DFT results

Calculations on Bi3O3(AsO4) [R3m] with r2SCAN meta-GGA (remark: signs depend on the cell's orientation) yield a Pockels tensor component r33 (electronic part) of 0.97 pm/V, a Pockels tensor component r51 (electronic part) of 0.69 pm/V, a Pockels tensor component r13 (electronic part) of 0.76 pm/V and a Pockels tensor component r22 (electronic part) of 0.85 pm/V. Calculations on cubic Mg3NF3 [Pm-3m, cubic] with r2SCAN meta-GGA yield a differential Raman cross section per unit volume of the strongest line of 0 ×10⁻⁹ per cm per sr, a Raman scattering efficiency integrated over the whole spectrum of 0 ×10⁻⁹ per cm per sr and a mean optical dielectric constant of 2.63. Calculations on triclinic MnTa2F12 [P-1, triclinic] with r2SCAN+U+rVV10 yield a distance to the convex hull of 0.0 meV atom⁻¹, a mass density of 5.26 g/cm^3 and a ΔH_f (incl. SOC) of -3.395 eV atom⁻¹. With PBEsol + spin-orbit coupling, we obtain for ZrTiTe4 [P2/m] a Δ_SC of 0.017 meV, a London length λ_L of 78 nm, a superconducting coherence length of 4000 nm, a renormalized Sommerfeld coefficient γ_0(1 + λ_ep) of 8.8 mJ/(K² mol of formula units), a total density of states at E_F (spin up + spin down) of 0.46 per eV per atom and an unscreened plasma energy ħω_pl of 3.0 eV.